Simulation summary

DFT (r2SCAN) run on monoclinic Sr₂LuBiO₆ (#14) finished: incompressibility = 135 GPa
r²SCAN+rVV10, against HSE06's band edges run on tetragonal Cu₂InAlTe₄ (#82), Pt-on-Cu substitution (PtCu) finished: acceptor energy level EA measured from the top of the valence band = 0.81 eV, trap depth of the deepest defect level, relative to the nearest band edge = 0.74 eV, peak emission energy Eem of the defect = 0.75 eV, classical capture barrier = 2.19 eV